Computed values

In2AlNSb2 (space group Imm2) by PET-OMAD-S (machine-learned potential) (remark: without LO-TO splitting) → highest optical phonon frequency at Γ 776 cm⁻¹
Br1 Cl3 Li4 (space group Cmmm) by revPBE (remark: without LO-TO splitting) → highest optical phonon frequency at Γ 378 cm⁻¹
Ti2NiAl5 (space group P2) by EAM (force field) (remark: without LO-TO splitting) → highest optical phonon frequency at Γ 330 cm⁻¹
Cd4 O4 P1 Y1 (space group P4/mmm) by GGA-PBE (remark: without LO-TO splitting) → highest optical phonon frequency at Γ 446 cm⁻¹